Within PBEsol on HSE06 geometries, a defect pair of Ga substituting for Al and C substituting for N in wurtzite AlN in P6$_3$mc, #186 (charge 0, spin 1/2, about C1 symmetry, nucleus: N with 4 Al at 1.89 to 1.91 Å, 3.11 Å from the atom with the most spin) is found to have a ¹⁴N Fermi contact hyperfine constant of 3.79 MHz, a ¹⁴N anisotropic hyperfine constant b (A∥ = a + 2b) of 2.91 MHz, a ¹⁴N NQCC of 0.35 MHz and a Voronoi spin population of the atom of 0.055 electrons.
Within r2SCAN on HSE06 geometries, As on N's site next to As on N's site in wurtzite GaN in P63mc (charge +1, spin 1/2, about Cs symmetry, nucleus: N with 4 Ga at 1.92 to 1.96 Å, 3.32 Å from the atom with the most spin, mean of 2 alike) (remark: in a test radical the isotropic part was over 25% off the all-electron value) is found to have a ¹⁴N Fermi contact hyperfine constant of 12.1 MHz and a ¹⁴N anisotropic hyperfine constant b (A∥ = a + 2b) of 3.17 MHz.